Formula & Symmetry & Case & Method & Remark & Result \\
\hline
GaAs & #216 & stretched along [100], otherwise unconstrained & r²SCAN & this method missed its lab check & ideal tensile strength (first peak of the true stress) 21.0 GPa; ratio of the ideal strength to the Young's modulus 0.243 \\
W & #229 & stretched along [110], otherwise unconstrained & r²SCAN & this method missed its lab check; in r2SCAN an instability sets in before the peak & ideal tensile strength (first peak of the true stress) 54.3 GPa; ratio of the ideal strength to the Young's modulus 0.130 \\
Mo & #229 & [100] tensile test under a steady hydrostatic tensile preload of 2 GPa, otherwise free to deform, stress and strain zeroed after preloading & GGA-PBEsol & not checked against measurements & ideal tensile strength (first peak of the true stress) 29.5 GPa; engineering tensile strain at the peak stress 12.5 % \\
Si & #227 & periodically ordered alloy containing 1 Mg_Si per 16 Si lattice sites, electrically neutral F$\bar{4}$3m cell of Si$_{15}$Mg, tensile test along [111], fully relaxed apart from the imposed strain & RPBE & not checked against measurements; earlier instabilities weren't tested & ideal tensile strength (first peak of the true stress) 13.3 GPa; engineering tensile strain at the peak stress 17.5 %; change in the ideal tensile strength from the pure host's -27.6 % \\
SiC & #186 & 4H phase, stretched in the [0001] direction, transverse and shear stresses relaxed & RPBE & the same calculation in r2SCAN missed its lab check & ideal tensile strength (first peak of the true stress) 43.0 GPa \\
Ir & #225 & uniaxial tension along [111] superimposed on a constant hydrostatic pressure of 4 GPa, other stress components relaxed, stress and strain relative to the hydrostatic state & GGA-PBEsol & not checked against measurements; in r2SCAN an instability sets in before the peak & ideal tensile strength (first peak of the true stress) 55.3 GPa; engineering tensile strain at the peak stress 17.5 % \\
Fe & #229 & stretched along [111], otherwise unconstrained & RPBE & the same calculation in PBEsol missed its lab check; functionals differ widely for this metal; in PBEsol an instability sets in before the peak & ideal tensile strength (first peak of the true stress) 24.6 GPa \\
AlN & #186 & wurtzite-type, stretched along [2$\bar{1}$$\bar{1}$3] with transverse and shear stresses relaxed to zero & HSE06 on r2SCAN geometries & the same calculation in r2SCAN missed its lab check & ideal tensile strength (estimated at r2SCAN's peak strain) 46.6 GPa \\
RuSi & #221 & stretched along [110], otherwise unconstrained & RPBE & the same calculation in r2SCAN missed its lab check; in r2SCAN an instability sets in before the peak & ideal tensile strength (first peak of the true stress) 28.7 GPa \\
Cu & #225 & stretched along [111], otherwise unconstrained & GGA-PBEsol & the same calculation in r2SCAN missed its lab check; in r2SCAN an instability sets in before the peak & ideal tensile strength (first peak of the true stress) 25.5 GPa \\
Ta & #229 & uniaxial tension along [111] superimposed on a constant hydrostatic pressure of 4 GPa, other stress components relaxed, stress and strain relative to the hydrostatic state & r²SCAN & not checked against measurements; the structure may change to another form before the highest stress; in r2SCAN an instability sets in before the peak & ideal tensile strength (first peak of the true stress) 32.7 GPa; engineering tensile strain at the peak stress 37.5 % \\
Ni & #225 & stretched along [110], otherwise unconstrained & RPBE & the same calculation in PBEsol missed its lab check & ideal tensile strength (first peak of the true stress) 9.27 GPa \\
TiSi2 & Fddd & C54 structure, axes b < a < c, in tension along [100], other stresses relaxed & r²SCAN & this method missed its lab check & ideal tensile strength (first peak of the true stress) 20.8 GPa; ratio of the ideal strength to the Young's modulus 0.064 \\
GeTe & #160 & polar rhombohedral structure, in tension along [10-10], other stresses relaxed & GGA-PBEsol & the same calculation in r2SCAN missed its lab check; the functionals may not fail in the same way & ideal tensile strength (first peak of the true stress) 0.68 GPa \\
GaN & #186 & wurtzite-type, uniaxial tension along [0001] superimposed on a constant 8 GPa hydrostatic pressure, other stresses relaxed, stress and strain excluding the hydrostatic preload & r²SCAN & not checked against measurements & ideal tensile strength (first peak of the true stress) 44.7 GPa; engineering tensile strain at the peak stress 15.8 % \\
Rh & Fm-3m & under a constant hydrostatic pressure of 4 GPa, in tension along [100], other stresses relaxed, stress and strain counted from the hydrostatic state & GGA-PBEsol & not checked against measurements; in r2SCAN an instability sets in before the peak & ideal tensile strength (first peak of the true stress) 43.5 GPa; engineering tensile strain at the peak stress 32.5 % \\
ScAl$_3$ & #221 & L1_2 structure, uniaxial tension along [100], all other stress components relaxed & GGA-PBEsol & the same calculation in r2SCAN missed its lab check; in r2SCAN an instability sets in before the peak & ideal tensile strength (first peak of the true stress) 18.4 GPa \\
CaF$_2$ & #225 & fluorite lattice, pulled along [111], free to deform laterally and in shear & HSE06 on r2SCAN geometries & the same calculation in r2SCAN missed its lab check; in r2SCAN an instability sets in before the peak & ideal tensile strength (estimated at r2SCAN's peak strain) 5.56 GPa \\
AlNi & #221 & stretched along [110], otherwise unconstrained & GGA-PBEsol & the same calculation in r2SCAN missed its lab check; in r2SCAN an instability sets in before the peak & ideal tensile strength (first peak of the true stress) 26.0 GPa \\
SiO$_2$ & #152 & low-quartz structure, tension ∥ [10$\bar{1}$0], all other σ$_{ij}$ = 0 & GGA-PBEsol & the same calculation in r2SCAN missed its lab check; another distortion may set in much earlier; the crystal gives way abruptly & ideal tensile strength (first peak of the true stress) 64.3 GPa \\
Al$_3$Ru$_2$ & #139 & Os$_2$Al$_3$-type, uniaxial tension along [100], other stress components relaxed & GGA-PBEsol & the same calculation in r2SCAN missed its lab check & ideal tensile strength (first peak of the true stress) 20.6 GPa \\
Al$_2$Au & #225 & fluorite lattice, pulled along [110], free to deform laterally and in shear & r²SCAN & this method missed its lab check & ideal tensile strength (first peak of the true stress) 16.1 GPa; ratio of the ideal strength to the Young's modulus 0.136 \\
Al & #225 & stretched along [211], otherwise unconstrained & RPBE & the same calculation in r2SCAN missed its lab check; in r2SCAN an instability sets in before the peak & ideal tensile strength (first peak of the true stress) 6.53 GPa \\
MgO & #225 & stretched along [111], otherwise unconstrained & HSE06 on r2SCAN geometries & the same calculation in r2SCAN missed its lab check; in r2SCAN an instability sets in before the peak & ideal tensile strength (estimated at r2SCAN's peak strain) 80.3 GPa \\
InP & F-43m & under a constant hydrostatic pressure of 4 GPa, in tension along [111], other stresses relaxed, stress and strain counted from the hydrostatic state & RPBE & not checked against measurements; in r2SCAN an instability sets in before the peak & ideal tensile strength (first peak of the true stress) 14.1 GPa; engineering tensile strain at the peak stress 18.8 % \\
WSi$_2$ & #139 & C11b phase, tensile loading in the [100] direction at a fixed hydrostatic pressure of −2 GPa, remaining stresses relaxed, stress and strain measured from the hydrostatically loaded crystal & r²SCAN & not checked against measurements; in r2SCAN an instability sets in before the peak & ideal tensile strength (first peak of the true stress) 39.4 GPa; engineering tensile strain at the peak stress 15.6 % \\
NbN & #225 & stretched along [100], otherwise unconstrained & RPBE & the same calculation in r2SCAN missed its lab check; in r2SCAN the structure is unstable, or nearly so, even before it's strained; earlier instabilities weren't tested & ideal tensile strength (first peak of the true stress) 25.3 GPa \\
CdTe & F-43m & in tension along [111], other stresses relaxed & GGA-PBEsol & the same calculation in r2SCAN missed its lab check & ideal tensile strength (first peak of the true stress) 7.03 GPa \\
Nb & #229 & stretched along [100], otherwise unconstrained & r²SCAN & this method missed its lab check; in r2SCAN an instability sets in before the peak & ideal tensile strength (first peak of the true stress) 17.8 GPa; ratio of the ideal strength to the Young's modulus 0.110 \\
AlAs & #216 & stretched along [111], otherwise unconstrained & r²SCAN & this method missed its lab check & ideal tensile strength (first peak of the true stress) 15.1 GPa; ratio of the ideal strength to the Young's modulus 0.108 \\
InSb & #216 & stretched along [111], otherwise unconstrained & GGA-PBEsol & the same calculation in r2SCAN missed its lab check & ideal tensile strength (first peak of the true stress) 8.19 GPa \\
TaN & #187 & WC-type, uniaxial tension along [10$\bar{1}$0], other stress components relaxed & RPBE & the same calculation in r2SCAN missed its lab check & ideal tensile strength (first peak of the true stress) 58.0 GPa \\